[r²SCAN] Bi2Te3, sheet: ionization potential (IP) = 5.6 eV
[revPBE] InSbSeTe2, sheet, +6% equibiaxial in-plane strain (remark: doubtful): ionization potential (IP) = 5.7 eV
[PBE+U] CuNiO4, sheet, +2% equibiaxial in-plane strain: ionization potential (IP) = 7.9 eV
[SCAN] HfPtS2Se2, sheet, +3.2% equibiaxial in-plane strain (remark: doubtful): ionization potential (IP) = 6.2 eV
[HSE] HfSe2, sheet: ionization potential (IP) = 6.1 eV
[GGA-PBE] AsSbSeTe2, sheet: ionization potential (IP) = 5.0 eV
[GGA-PBE] ZrSSe, sheet, at the lattice parameters of PtSSe (remark: doubtful): ionization potential (IP) = 5.7 eV
[PBE0@PBE] CdTeMoO6, sheet, +3% uniaxial strain in its plane, at right angles to a shortest lattice vector, other dimensions held: ionization potential (IP) = 9.3 eV